Computed values

rock-salt SnSe (space group Fm-3m), -1.5% uniaxial strain along [001]
functional: HSE06
computed E<sub>gap</sub>: 0.2 eV
observed: unstrained SnSe (Pnma): band gap = 0.9 eV (indirect)

half-Heusler LuNiBi
functional: r2SCAN
computed E<sub>gap</sub>: 0.2 eV

ZrSn<sub>2</sub>PtSe<sub>8</sub>, two-dimensional crystal, ε<sub>biax</sub> = +1.5% in plane
functional: PBE
computed E<sub>gap</sub>: 0.3 eV

CaIn2Sn (space group P4/mmm), on the lattice of CaSnPb2
functional: PBEsol
computed E<sub>gap</sub>: 0.0 eV